isolated slab with 6 metal-atom layers built from bulk ferroelectric Pca21 Hf0.5Zr0.5O2 in the (100) orientation, polar axis c, Hf and Zr in alternate planes, in-plane lattice relaxed, with areas as cut, bare, faces named by its polarization as cut / r2SCAN+rVV10 (remark: not checked against measurements) / energy of the uncleaved crystal above the bulk monoclinic phase (space group P21/c) 38.7 meV per cation
isolated slab with 4 metal-atom layers built from bulk non-polar Pbcn ZrO2 in the (001) orientation, indexed on a 5.0 × 5.6 × 5.2 Å cell, bare / one-shot HSE06 on r2SCAN+rVV10 orbitals and geometries (remark: not checked against measurements) / energy of the uncleaved crystal above the bulk monoclinic phase (space group P21/c) 108.6 meV per cation
isolated slab with 3 metal-atom layers built from bulk ferroelectric Pca21 HfO2 in the (111) orientation, polar axis c, with 4 H2O taken up on each face per 45 Å² cell / one-shot HSE06 on r2SCAN+rVV10 orbitals and geometries (remark: not checked against measurements) / energy of the uncleaved crystal above the bulk monoclinic phase (space group P21/c) 71.9 meV per cation